First-principles data

Compound; Case; Method; Remark; Result
the reaction BH2N(C(CH3)(NCH3))(CH3)* → Me-amd* + BH2* on Ru(0001); Me-amd: N,N'-dimethylacetamidinate; r²SCAN+rVV10//rev-vdW-DF2; not checked against measurements; reaction energy with each species adsorbed separately 0.54 eV
the reaction Rh(CH3CH(CH2)CH3)(CO)2* + H* → Rh(CO)2* + CH3CH(CH3)CH3* on Al/Rh-terminated RhAl(110); -; RPBE//rev-vdW-DF2; this method puts whole depositions too far uphill; reaction energy with each species adsorbed separately -0.99 eV
Pt(111) + 3.7 F nm⁻² (terrace); etch step *PtF + *F → PtF2(g) (the Pt is an adatom, and takes F from the terrace), 1.07 nm^2 surface supercell; r²SCAN+rVV10; "not checked against measurements; its electronic state is in doubt; the product is barely a minimum"; ΔE_rxn (to adsorbed products) 0.29 eV
the reaction MoNBr3* + H* → MoNBr2* + HBr* on Mo/N-terminated β-Mo2N(001); -; RPBE//rev-vdW-DF2; this method puts whole depositions too far uphill; reaction energy with each species adsorbed separately 1.89 eV
reaction IrO(chd)* → Ir(chd)* + O* on Ir(111); chd: 1,3-cyclohexadiene; rev-vdW-DF2; this method puts whole depositions too far uphill; reaction energy with each species adsorbed separately -0.16 eV
SiH₂OH* → SiH₂* + OH* on Si-terminated tetragonal WSi₂(112); -; RPBE//rev-vdW-DF2; not checked against measurements; reaction energy with each species adsorbed separately -0.52 eV
MoO₂Cl₂(ads) → MoOCl₂(ads) + O(ads) on Mo(110) at an O precoverage of 6.2 nm⁻²; cell cross-section 1.12 nm^2; r²SCAN+rVV10//rev-vdW-DF2; "this method puts whole depositions too far uphill; the layer rearranges into a higher form than its reference, and a lower one may exist; an adsorbed state may be short-lived; it may split as it lands"; reaction energy with each species adsorbed separately 0.04 eV
amorphous Al₂O₃ with 7.2 OH per 100 Å² of surface; "reaction O-[C4H12NSi]* + Hf(NMe2)4 → O-Hf(NMe2)3* + [C4H12NSi]NMe2 (Hf(NMe2)4 = tetrakis(dimethylamido)hafnium) at a full inhibitor layer of bis(dimethylamino)dimethylsilane (bound by SiMe2(NMe2)2 + H* → SiC4H12N* + C2H7N; 1.8 per nm²), less one molecule per cell,, simulation cell cross-section 1.11 nm²"; rev-vdW-DF2//r²SCAN+rVV10; "not checked against measurements; one patch of a glass that a learned potential made; the slab has a lower form"; "ΔE_rxn (separated reactants → adsorbed products) 0.14 eV; overall energy change of reaction from isolated reactants to isolated products -0.03 eV"
the reaction Ni(acac)* + H* → Ni* + Hacac* on Ni/Si-terminated NiSi(111); Hacac: acetylacetone (enol), acac: acetylacetonate; RPBE//rev-vdW-DF2; this method puts whole depositions too far uphill; reaction energy with each species adsorbed separately 1.01 eV
the reaction MoF6* + SiCl3* → MoF5* + SiCl3F* on Si-terminated tetragonal MoSi2(112); -; optB88-vdW//rev-vdW-DF2; this method puts whole depositions too far uphill; reaction energy with each species adsorbed separately 0.07 eV
pristine C54-TiSi₂(001); "reaction AcOH → OAc* + H* (by O-H scission, with further changes of bonds; AcOH = acetic acid), simulation cell cross-section 1.57 nm²"; r²SCAN+rVV10; "not checked against measurements; other bonds change too; the slab has a lower form"; ΔE_rxn (separated reactants → adsorbed products) -2.71 eV
elementary step AlHI* + * → AlI* + H* on Cu(111); -; rev-vdW-DF2; "this method puts whole depositions too far uphill; an adsorbate has partly split"; reaction energy with each species adsorbed separately -0.02 eV
elementary step Ti(NH₂)I₃* + H* → Ti(NH₂)I₂* + HI* on N/Ti-terminated TiN(100); -; rev-vdW-DF2; this method puts whole depositions too far uphill; reaction energy with each species adsorbed separately 1.91 eV
amorphous InGaZnO₄ slab with an areal density of 6.9 OH per nm²; etch step *Zn + *OH + HBr(g) → *Zn-Br + H2O(g) (HBr turning OH into H2O, with its Br going to Zn), 1.16 nm^2 surface supercell; r²SCAN+rVV10; "not checked against measurements; one patch of a glass that a learned potential made; the surface is metastable, as it has a lower form"; "ΔEr from isolated reactants to desorbed products -0.98 eV; reaction energy from the separated reactants to the adsorbed products, before desorption -1.27 eV; E_des of the gaseous product 0.29 eV"
amorphous HfO₂ with 6.7 OH per 100 Å² of surface; reaction GeH4 → GeH3* + H*, simulation cell cross-section 1.19 nm²; r²SCAN+rVV10; "not checked against measurements; one patch of a glass that a learned potential made; the product is barely a minimum"; ΔE_rxn (separated reactants → adsorbed products) 0.96 eV
SiClCH₂CHCH₂ dissociation into CH₂CHCH₂ and SiCl on the Si-terminated (011) surface of MnP-type RhSi (lattice axes b < a < c); -; rev-vdW-DF2; not checked against measurements; reaction energy with each species adsorbed separately 0.26 eV
H* transfer to an acac ligand of Co(acac)2* giving Co(acac)* + Hacac* on Co(0001); Hacac: acetylacetone (enol), acac: acetylacetonate; optB88-vdW//rev-vdW-DF2; this method puts whole depositions too far uphill; reaction energy with each species adsorbed separately 0.96 eV
W (110), bare; "reaction HfCp2Me2 → C12H15Hf* + H* (by C-H scission; HfCp2Me2 = bis(cyclopentadienyl)dimethylhafnium), simulation cell cross-section 1.13 nm²"; optB88-vdW//r²SCAN+rVV10; "not checked against measurements; other bonds change too"; ΔE, separated reactants → adsorbed products, annealed surface -3.81 eV
reaction Ti(N(CH3)2)3(Cp)* → Ti(cyclo[CCHCHCHCH])(N(CH3)2)3* + H* on Si-terminated TiSi(210) (axes b < c < a); -; RPBE//rev-vdW-DF2; this method puts whole depositions too far uphill; reaction energy with each species adsorbed separately -0.08 eV
decomposition of adsorbed Al(N(CH₃)₂)Cl to adsorbed AlCl and N(CH₃)₂ on the Al/Sc termination of Al₃Sc(111); -; RPBE//rev-vdW-DF2; this method puts whole depositions too far uphill; reaction energy with each species adsorbed separately 0.30 eV
otherwise clean Si(001)-2×1, calculated in a cell of four dimers; reaction H* + H* → H2(g) (recombinative desorption) at neighbouring atoms of two dimers in one row (Si-H and Si-H), 1.18 nm² cell; RPBE//r²SCAN+rVV10; "not checked against measurements; a bare dimer is flat rather than buckled in some state; a state with two lone dangling bonds may have a lower, spin-polarized form; its electronic state is in doubt"; reaction energy with products still adsorbed 1.91 eV
phosphosilicate glass with one P to eight Si (modelled as Si32P4O74); reaction Si-O + NH3 → Si-NH2 + H-O of one molecule with one Si-O bond, mean over 3 typical bonds; r²SCAN on r²SCAN+rVV10 geometries; "the same calculation in r2SCAN+rVV10 missed its lab check on reaction energies; the glass is a bond-switching model; at some sites the attacked bond doesn't fully break"; overall reaction energy from the free gas molecule and guest-free glass to the product (negative if downhill) 1.07 eV
bond-breaking step that turns adsorbed CH₂NH into adsorbed CH₂N plus hydrogen adatom on Hf/N-terminated HfN(100); -; RPBE//rev-vdW-DF2; "not checked against measurements; the program warned about an electronic state"; reaction energy with each species adsorbed separately 0.14 eV
bond-breaking step that turns adsorbed C₂H₅ into adsorbed C₂H₄ plus hydrogen adatom on Al/Ni-terminated NiAl(110); -; r²SCAN+rVV10//rev-vdW-DF2; not checked against measurements; reaction energy with each species adsorbed separately -0.15 eV
dissociation of adsorbed SiH₃F into SiH₃* and F* on Si-terminated CoSi₂(111); -; optB88-vdW//rev-vdW-DF2; not checked against measurements; reaction energy with each species adsorbed separately -0.51 eV
methyl-terminated amorphous SiO₂ with residual OH (2.8 Si-CH₃ and 1.4 OH per nm²), a model of SiOCH; reaction O-H* + Ru(EtCp)(dmpd) → O-Ru(EtCp)* + Hdmpd (Ru(EtCp)(dmpd) = (2,4-dimethylpentadienyl)(ethylcyclopentadienyl)ruthenium), simulation cell cross-section 1.45 nm²; optB88-vdW//r²SCAN+rVV10; "not checked against measurements; one patch of a glass that a learned potential made; the slab may have a lower form"; "ΔE_rxn (separated reactants → adsorbed products) -0.95 eV; overall energy change of reaction from isolated reactants to isolated products 0.87 eV; by-product desorption energy 1.82 eV"
surface reaction TaF₅* + AlI₃* ⟶ AlFI₃* + TaF₄* on the Al-terminated Al₃Ta(110) slab; -; RPBE//rev-vdW-DF2; "this method puts whole depositions too far uphill; an adsorbate has partly split"; reaction energy with each species adsorbed separately 0.25 eV
surface reaction SiCl₃N(CH₃)₂* → SiCl₂N(CH₃)₂* + Cl* on the Si-terminated PtSi(011) surface (axes b < a < c); -; RPBE//rev-vdW-DF2; not checked against measurements; reaction energy with each species adsorbed separately -1.52 eV
F-terminated β-Ga₂O₃(010) (11.6 F/nm²); "ligand transfer F* + SiCl4 → Cl* + SiFCl3, which hands Cl to a top Ga atom (originally bonded to 3 F and 2 O; already with 2 Cl in place of as many F), 1.37 nm^2 surface supercell"; ωB97M-V//r²SCAN+rVV10; "not checked against measurements; other bonds change too; the surface is metastable, as it has a lower form"; "ΔEr from isolated reactants to desorbed products -0.42 eV; reaction energy from the separated reactants to the adsorbed products, before desorption -0.82 eV; E_des of the gaseous product 0.41 eV"
adsorbed Si₃H₈ + adsorbed F → adsorbed SiH₃SiH₂SiH₂ + adsorbed HF on Si-terminated NbSi₂(101̄2); -; rev-vdW-DF2; not checked against measurements; reaction energy with each species adsorbed separately 0.72 eV
α-AlF₃(011̄2) with one extra AlF₃ formula unit; "ligand transfer F* + BCl3 → Cl* + BFCl2, which hands Cl to the added Al atom (originally bonded to 5 F; already with 2 Cl in place of as many F), 1.92 nm^2 surface supercell"; ωB97M-V//r²SCAN+rVV10; "not checked against measurements; other bonds change too; the product has a lower form"; "ΔEr from isolated reactants to desorbed products 0.26 eV; E_des of the gaseous product 0.28 eV"
hydroxylated monoclinic ZrO2(-111), with 4.5 bridging OH per nm²; "reaction Ru(tmm)(CO)3 → Ru(tmm)(CO)2* + CO (Ru(tmm)(CO)3 = tricarbonyl(trimethylenemethane)ruthenium) at a full inhibitor layer of aniline (bound by aniline + OH* → C6H6N* + H2O; 2.3 per nm²), less one molecule per cell,, 1.33 nm² cell"; r²SCAN+rVV10; not checked against measurements; "ΔE_rxn (separated reactants → adsorbed products) 0.17 eV; overall energy change of reaction from isolated reactants to isolated products 0.10 eV"